bare (110) face of RuAl, surface Ru atom (bonded to 6 Al and 4 Ru, and to C of the adsorbate; level with the adsorbate-free surface's top heavy atom) beside intact adsorbed COS, coverage 1.00 per nm²; RPBE ΔSCF on r2SCAN+rVV10 geometries (remark: its lab check passed, but had no case like this; at best metastable, as a reacted form is lower); XPS chemical shift of Ru 3d5/2 from the substrate component: 0.22 eV
OH-terminated α-cristobalite SiO<sub>2</sub>(101) bearing 4.9 single Si–OH groups per square nanometer, Ru atom (in C7H11Ru; bonded to 5 C, and to 2 O of the surface) of the adsorbed product of the step O-H* + Ru(EtCp)(dmpd) → O-Ru(dmpd)* + EtCpH (dmpd = 2,4-dimethylpentadienyl), coverage 0.61 per nm²; HSE06 ΔSCF on r2SCAN+rVV10 geometries (remark: not checked against measurements; the product may have lower forms; less sure for a transition metal in a compound); core-level Ru 3d5/2 binding-energy shift (relative to Ru bonded to 10 C in gaseous Ru(EtCp)(dmpd)): 1.01 eV